compound, symmetry, functional, result
Fe5As4, Imm2, PBEsol, density of states within about 0.4 eV of the Fermi energy 0.938 states/eV per atom; spin polarisation near the Fermi level -32.25 %; highest spin moment of any atom 1.800 μ_B
Al4Ca2CuPt3, "P-4m2, #115", r2SCAN, density of states within about 0.4 eV of the Fermi energy 0.471 states/eV per atom